Simulation summary

Crystal	System	Theory	Remark	Electron barrier height for polarization directed away from the interface [eV]	E_C − E_F at the interface that the polarisation points towards [eV]	Hole Schottky barrier height with polarization pointing away from the interface [eV]	E_F − E_V at the interface that the polarisation points towards [eV]
metal-ferroelectric-metal stack of (001)-oriented P4mm BaTiO3 and Pt(001) electrodes at zero bias	17 cation planes thick, ending in BaO, fcc Pt strained to fit the film, abrupt single-domain model	RPBE on r²SCAN+rVV10 geometries	the same calculation in HSE06 missed its lab check	0.51	0.90	1.41	1.01
Rh(111)/wz-Al0.67Sc0.33N(0001)/Rh(111) heterostructure under short-circuit conditions	sharp-interface monodomain model, 8 cation planes, ordered supercell with zigzag minority-cation chains, Rh (fcc, Fm-3m) strained to the film's in-plane cell	RPBE on r²SCAN+rVV10 geometries	the same calculation in HSE06 missed its lab check	1.56	1.63	1.40	1.32
a shorted capacitor of polar (Pca21) Hf0.5Zr0.5O2 (001) between Rh(111) electrodes	8 cation planes thick, ordered alloy, fcc Rh strained to fit the film, abrupt single-domain model, polarization counted from cubic fluorite	LDA on r²SCAN+rVV10 geometries	the same calculation in HSE06 missed its lab check; the electrode is strained by up to 5.4%	2.00	2.23	2.00	1.77
short-circuited HfN(111)/Al0.67Sc0.33N(0001)/HfN(111) capacitor with a wurtzite film and N-terminated electrodes	8 cation layers thick, ordered alloy with minority cations in zigzag chains, rock-salt HfN strained to match the film, abrupt interfaces, single domain	HSE06 band edges on the r²SCAN+rVV10 line-up	this method missed its lab check; an electrode reconstructed	2.25	1.42	1.79	2.62
a shorted capacitor of polar (Pca21) HfO2 (001) between NiO2-ended LaNiO3(001) electrodes	8 cation planes thick, cubic perovskite LaNiO3 strained to fit the film, abrupt single-domain model, polarization counted from cubic fluorite	r²SCAN+rVV10	the same calculation in HSE06 missed its lab check; the electrode is strained by up to 6.6%; an electrode reconstructed; a band edge is near the Fermi level in r2SCAN+rVV10, so carriers may spill into the film	4.92	4.55	0.03	0.40
a shorted capacitor of tetragonal (P4mm) PbZr0.5Ti0.5O3 (001) between Ag(001) electrodes	17 cation planes thick, ending in PbO, ordered alloy, fcc Ag strained to fit the film, single domain	LDA on r²SCAN+rVV10 geometries	the same calculation in HSE06 missed its lab check; an interface reacted	1.28	0.92	1.05	1.41
a shorted capacitor of polar (Pca21) Hf0.5Zr0.5O2 (111) between V-ended VN(111) electrodes	6 cation planes thick, ordered alloy, rock-salt VN strained to fit the film, abrupt single-domain model, polarization counted from cubic fluorite	RPBE on r²SCAN+rVV10 geometries	the same calculation in HSE06 missed its lab check; the electrode is strained by up to 6.9%; an electrode reconstructed	0.96	0.87	3.20	3.29
short-circuited ZrN(111)/Al0.67Sc0.33N(0001)/ZrN(111) capacitor with a wurtzite film and Zr-terminated electrodes	8 cation layers thick, ordered alloy with minority cations in zigzag chains, rock-salt ZrN strained to match the film, abrupt interfaces, single domain	PBEsol with a finer k-mesh on r²SCAN+rVV10 geometries	the same calculation in HSE06 missed its lab check; a band edge may be pinned at the Fermi level	0.58	0.20	2.13	2.51